1. surface reaction SiHBr_ads → SiH_ads + Br_ads on C54-type TiSi2(131) terminated by both Si and Ti atoms (axis convention a < b < c): RPBE//rev-vdW-DF2 (remark: not checked against measurements) reaction energy with each species adsorbed separately -0.62 eV
2. V3B2 in P4/mbm, (111) top surface, current in that plane and perpendicular to [10-1], single crystal with fully diffuse surfaces: r2SCAN + a Boltzmann size-effect model (remark: not checked against measurements; its bulk resistivity comes from a calculation that missed its lab check) ρ_film (5 nm, 295 K) 28.7 μΩ·cm, ρ_film (10 nm, 295 K) 20.2 μΩ·cm, ρ_film (20 nm, 295 K) 15.6 μΩ·cm
3. α-quartz SiO2 in P3221, C on O's site, charge +1, spin 1/2, about C1 symmetry, nucleus: Si with 4 O at 1.59 to 1.67 Å, 2.84 Å from the atom with the most spin: DD-PBE0 on HSE06 geometries (remark: this charge is never the stable one; the isotropic part lacks core polarization) isotropic HFCC of ²⁹Si 4.96 MHz, anisotropic HF interaction constant b for ²⁹Si (defined by A∥ = a + 2b) 0.64 MHz
4. a free-standing (011) film of 8 cation layers cut from polar orthorhombic (Pca21) ZrO2, polar axis c, with 2 × (O replaced by 2 F) on each face per 38 Å² cell: r2SCAN+rVV10 (remark: not checked against measurements; it may have no barrier to the lower form; only metastable) average nearest-neighbour bond length in cation plane 1 starting from the polarisation's positive face 2.060 Å, average nearest-neighbour bond length in cation plane 2 starting from the polarisation's positive face 2.134 Å, average nearest-neighbour bond length in cation plane 3 starting from the polarisation's positive face 2.136 Å, average nearest-neighbour bond length in cation plane 4 starting from the polarisation's positive face 2.133 Å, average nearest-neighbour bond length in cation plane 5 starting from the polarisation's positive face 2.131 Å, average nearest-neighbour bond length in cation plane 6 starting from the polarisation's positive face 2.136 Å
5. amorphous ternary oxide containing indium and gallium in a mole ratio of 2 to 1, O atom (bonded to 2 In and 1 Ga; to 3 In and 1 Ga without the defect; 2.94 Å from the defect) at an O vacancy (charge +2; the missing O was bonded to 3 In and 1 Ga; nearest metals Ga at 2.1 Å, In at 2.4 Å, In at 2.6 Å, Ga at 3.2 Å and In at 3.3 Å): LAK on r2SCAN geometries (remark: such values missed their lab check; a learned potential made the glass) C_Q(¹⁷O) 5.67 MHz
6. m-Hf0.5Zr0.5O2 (-101) slab in vacuum (P21/c, 8 cation layers), Hf and Zr in alternate planes, with 3 × (O replaced by 2 F) on each face per 35 Å² cell: r2SCAN+rVV10 (remark: not checked against measurements) average Bader charge on the cations of cation plane 1, counting inwards from the surface (mean of the two sides) 2.74 e, average Bader charge on the cations of cation plane 2, counting inwards from the surface (mean of the two sides) 2.70 e, average Bader charge on the cations of cation plane 3, counting inwards from the surface (mean of the two sides) 2.67 e, average Bader charge on the cations of cation plane 4, counting inwards from the surface (mean of the two sides) 2.66 e
7. amorphous ternary oxide containing gallium and zinc in a mole ratio of 1 to 2, Zn atom (neighbours O at 1.95, 2.01, 2.06, 2.09 and 2.30 Å; nearest metal Zn at 2.81 Å; 7.2 Å from the defect) at an O vacancy holding one H (charge 0; as H on metal; the missing O was bonded to 4 Zn; nearest metals Zn at 1.7 Å, Zn at 2.0 Å, Zn at 2.3 Å, Zn at 2.7 Å and Zn at 3.2 Å): LAK on r2SCAN geometries (remark: a learned potential made the glass; it may ionize in a larger cell; this form is never the stable one in HSE06) site-projected s spin magnetisation (PAW sphere) 0.003 electrons, spin-up minus spin-down p occupancy of the atom's PAW sphere 0.002 electrons, d contribution to the atomic spin moment inside the PAW sphere 0.001 electrons
8. ZrSi2(010) surface in Cmcm, outer planes as cut: Si/Si/Zr/Si2 at depths of 0.0/1.6/2.3/4.5 Å, axes: 3.7 × 14.8 × 3.7 Å: optB88-vdW//rev-vdW-DF2 (remark: not checked against measurements) workfunction 5.31 eV; vs measured: ZrSi2 (Cmcm): work function 3.9 eV (approximate mid-value of reported values)